[r2SCAN] sapphire (Al2O3), C-Ge pair (C_Al–Ge_Al): metastable (0/-1) acceptor level above the valence band = 4.65 eV
[r2SCAN] YbSe2(100) surface (P4/nmm, tetragonal), outermost layer YbSe2, subsurface YbSe2: displacement of surface ytterbium atoms away from the middle of the slab = -0.30 Å
[r2SCAN+U] TmFeO3 (Pnma), (001) surface, ending in O over 2 O and Tm, from the bulk band edges (remark: 4f levels left out): CBM depth below vacuum = 2.9 eV
[HSE06] zinc-blende GaSb (F-43m, cubic), missing Ga atom (v_Ga): defect magnetic moment μ in the q = -2 state = 1 μ_B, defect magnetic moment μ in the q = -3 state = 0 μ_B